{"compound": "Cs2PdH4", "space_group": "P42/mnm, tetragonal", "system": "uniaxial strain ε = +1.2% along [001]", "method": "B3PW91", "calculated band gap [eV]": 4.6}
{"compound": "FeRh2In", "space_group": "P4/mmm, tetragonal", "method": "PBEsol", "calculated band gap [eV]": 0.0}
{"compound": "Ca2NiRh", "space_group": "Immm, orthorhombic", "method": "r2SCAN+rVV10", "calculated band gap [eV]": 0.0}
{"compound": "CdSnF6", "space_group": "Fm-3m", "system": "at 16 GPa", "method": "PBEsol", "calculated band gap [eV]": 3.8}
{"compound": "InTaF6", "space_group": "R-3m, rhombohedral", "method": "HSE06", "calculated band gap [eV]": 4.8}
{"compound": "Rb2SCl4IBr", "space_group": "I4, tetragonal", "system": "constrained to the K2SCl4IBr lattice", "method": "SOGGA", "calculated band gap [eV]": 1.4}
{"compound": "LiTiRhPb", "space_group": "F-43m, cubic", "system": "+1% uniaxial deformation along [001], cell otherwise fixed", "method": "DD-RSH-CAM", "calculated band gap [eV]": 1.2}
{"compound": "YCuTeS", "space_group": "Cm, monoclinic", "method": "HSE06", "calculated band gap [eV]": 1.6}
{"compound": "AgPdSn", "space_group": "Imm2, orthorhombic", "method": "HSE06", "calculated band gap [eV]": 0.0}
{"compound": "InScCu2", "space_group": "Immm, orthorhombic", "method": "PBEsol", "calculated band gap [eV]": 0.0}
{"compound": "Au4SnGe3As4", "space_group": "P1", "method": "HSE06", "calculated band gap [eV]": 0.4}
{"compound": "RbO2Cl", "space_group": "Cmcm, orthorhombic", "system": "sheared by +1.8% between the [001] and [100] axes", "method": "PBE0", "calculated band gap [eV]": 5.0}